Simulation summary

formula  symmetry  case  method  result
monoclinic SiO₂  C2, no. 5  biaxially strained by +1.5% in the (001) plane, cell otherwise fixed  PBE  mean distance to the nearest neighbour 1.634 Å; shortest distance from Si to its first shell of neighbours 1.624 Å; longest distance from Si to its first shell of neighbours 1.657 Å
MoW3O8  -  sheet  PBEsol  mean distance to the nearest neighbour 2.027 Å; height between the outermost atoms 2.452 Å; lattice constant a 5.612 Å; mean distance from the O site to its 3 nearest neighbours 2.031 Å
B-Nb₂O₅  -  -1.5% [100] uniaxial strain, lateral dimensions fixed  PBEsol  mean distance to the nearest neighbour 1.859 Å; shortest distance from O to its first shell of neighbours 1.804 Å; longest distance from O to its first shell of neighbours 2.206 Å
rhombohedral RuFe₃Si₄  R3, no. 146  biaxially strained by +1% in the (0001) plane, cell otherwise fixed  PBEsol  mean distance to the nearest neighbour 2.293 Å; shortest distance from Si to its first shell of neighbours 2.285 Å; longest distance from Si to its first shell of neighbours 2.885 Å
Ca2PdO2Cl2  I4/mmm  on the lattice of Ca2CuO2Cl2  PBEsol  mean distance to the nearest neighbour 2.353 Å; mean distance from the Pd site to its 4 nearest neighbours 1.915 Å
In2Ga2SbP3  Cmm2  +5.4% shear strain between [100] and [010]  PBE  mean distance to the nearest neighbour 2.502 Å; shortest distance from P to its first shell of neighbours 2.438 Å; longest distance from P to its first shell of neighbours 2.607 Å
In2Ga2Se3Te  P3m1  -2.4% biaxial strain in the (0001) plane, other dimensions held  r²SCAN+D3(BJ)  mean distance to the nearest neighbour 2.576 Å; shortest distance from Se to its first shell of neighbours 2.497 Å; longest distance from Se to its first shell of neighbours 2.609 Å
ZrTe2  -  sheet, +6% biaxial strain in its plane  PBE  mean distance to the nearest neighbour 2.959 Å; height between the outermost atoms 3.364 Å; shortest distance from Zr to its first shell of neighbours 2.959 Å; longest distance from Zr to its first shell of neighbours 2.959 Å
rhombohedral WS₂  -  +1.6% [112̄0] uniaxial strain, lateral dimensions fixed  PBE+D3(BJ)  mean distance to the nearest neighbour 2.406 Å; shortest distance from W to its first shell of neighbours 2.405 Å; longest distance from W to its first shell of neighbours 2.417 Å
Pb3Si3N8  R3  on the lattice of Hf3Si3N8  PBEsol  mean distance to the nearest neighbour 1.810 Å; mean distance from the Pb site to its 4 nearest neighbours 2.115 Å
orthorhombic SnCaHf₂O₆  Amm2, no. 38  in the unit cell of SnSrHf₂O₆  r2SCAN  mean distance to the nearest neighbour 2.065 Å; mean distance from the Ca site to its 5 nearest neighbours 2.509 Å
Ga2PSb  R3m  on the lattice of Ga2AsSb  PBE  mean distance to the nearest neighbour 2.510 Å; mean distance from the P site to its 4 nearest neighbours 2.520 Å
monoclinic AlB₅N₃P₃  Cm, no. 8  biaxially strained by -2.4% in the (001) plane, cell otherwise fixed  PBE+D3(BJ)  mean distance to the nearest neighbour 1.598 Å; shortest distance from B to its first shell of neighbours 1.393 Å; longest distance from B to its first shell of neighbours 1.866 Å
CuIn5Se8  P-42m  +2% biaxial strain in the (001) plane, other dimensions held  PBEsol  mean distance to the nearest neighbour 2.537 Å; shortest distance from Cu to its first shell of neighbours 2.422 Å; longest distance from Cu to its first shell of neighbours 2.422 Å
CoPtGeSi  Pm  on the lattice of CoNiGeSi  PBE  mean distance to the nearest neighbour 2.302 Å; mean distance from the Pt site to its 10 nearest neighbours 2.548 Å
LuPt4P2  P42/mnm  on the lattice of LuNi4P2  PBEsol  mean distance to the nearest neighbour 2.225 Å; mean distance from the Pt site to its 9 nearest neighbours 2.480 Å